Computed values

Task: estimate the HSE06 on r2SCAN geometries result for α-Ga₂O₃:Nb (R-3c) with Nb_Ga on 6.25% of Ga sites, 2.6×10²¹ cm⁻³ (neutral dopants on a regular lattice, r2SCAN cell of the dopant-free crystal, SOC off) (remark: not checked against measurements; one dopant per cell can't show mixed charge states).
Answer: number of free carriers per dopant atom in the host bands 0.00

Q: What does r2SCAN meta-GGA give for 4H-SiC (P63mc) with Ti on 2.78% of the C sites (1.3×10²¹ cm⁻³) (periodic array of neutral dopants, site beside 4 Si (quasi-cubic), at the undoped r2SCAN lattice, site symmetry m, no spin-orbit coupling) (remark: not checked against measurements)?
A: The number of free carriers per dopant atom in the host bands is 0.00.

Q: What does HSE06 on r2SCAN geometries give for GaAlAs2 (P-4m2) with C on 12.5% of the Al sites (1.4×10²¹ cm⁻³) (ordered alloy, periodic array of neutral dopants, at the undoped r2SCAN lattice, no spin-orbit coupling) (remark: not checked against measurements; one dopant per cell can't show mixed charge states)?
A: The number of free carriers per dopant atom in the host bands is 0.00.